When the band of the scissor of CH2 bonded to C and O (3 modes per cell) at the reacting site after the step O-H* + Hf(OEt)4 → O-Hf(OEt)3* + EtOH on α-cristobalite SiO2(101) with a single-silanol density of 4.9 nm⁻² (A_cell = 1.6 nm²) is calculated with PBEsol (remark: not checked against measurements; the product may have lower forms; rough, from few k-points), the total in-plane IR intensity per cell (both components added) is 5.4 km/mol.
We ran rev-vdW-DF2 on the band of the bend of OH bonded to Ga and In (the 2nd highest in wavenumber of 4 such; one mode per cell) at the reacting site before the step O-H* + MoO2Cl2 → O-MoO2Cl* + HCl on amorphous InGaZnO4 with 6.9 OH per nm² (1.2 nm² cell) (remark: not checked against measurements; one small patch, and a learned potential made the glass) and found that its absolute IR intensity A per cell (E-field perpendicular to the surface) is 6.6 km/mol.
We ran r2SCAN+rVV10 on the band of the bend of H bonded to Ge and Si (the higher in wavenumber of 2 such; one mode per cell) at the reacting site after the step Cl* + H* → HCl(g) (with both atoms from the first of two neighbouring top atoms that aren't dimerised (SiH-Cl and GeH-H); each site atom also has an outer H) on Si(001)-(2×1) surface terminated with hydrogen except at the reaction site (A_cell = 2.4 nm²) (remark: not checked against measurements; the product may have lower forms) and found that its absolute IR intensity A per cell (E-field perpendicular to the surface) is 0.1 km/mol.
When the band of the symmetric N-H stretch of NH2 bonded to Hf (one mode per cell) at the reacting site before the step N-Hf(NH2)(NMe2)2* + NH3 → N-Hf(NH2)2(NMe2)* + HNMe2 (earlier: Hf(NMe2)4 binds at N-H and loses NMe2 as HNMe2, then NH3 replaces the grafted group's NMe2 with NH2, releasing HNMe2) on β-Si3N4(0001) surface terminated with 6.0 NH2 and 6.0 NH per nm² (A_cell = 1.5 nm²) is calculated with PBEsol (remark: not checked against measurements), the absolute IR intensity A per cell (E-field perpendicular to the surface) is 2.0 km/mol.